{"formula": "orthorhombic Mg₃In₂Ga", "sg": "#65", "case": "(010) surface, 13.6 Å thick film", "xc": "SevenNet-l3i5 (machine-learned potential)", "γ_surf [J/m²]": 0.46}